First-principles data

BaZnVF7 (space group P2_1/c) by r2SCAN+U -> K/μ 2.27, longitudinal wave speed c_L 4.66 km s⁻¹, shear wave velocity 2.45 km s⁻¹, mean sound velocity v_m 2.74 km s⁻¹, characteristic Debye temperature Θ 346 K, amorphous limit of the lattice thermal conductivity 0.95 W/mK
SrAg2In (space group P63/mmc) by r2SCAN meta-GGA (remark: metallic, and in good metals electrons carry most of the heat) -> K/μ 1.86, longitudinal wave speed c_L 3.12 km s⁻¹, shear wave velocity 1.75 km s⁻¹, mean sound velocity v_m 1.95 km s⁻¹, characteristic Debye temperature Θ 195 K, amorphous limit of the lattice thermal conductivity 0.42 W/mK